## NiCo (001) surface (space group C2/m), slab thickness = 11.3 Å
r2SCAN results
work function: 4.82 eV

## TiPd, (100) film, about 11 Å thick, with Au for the outermost Pd
r2SCAN results
work function: 4.65 eV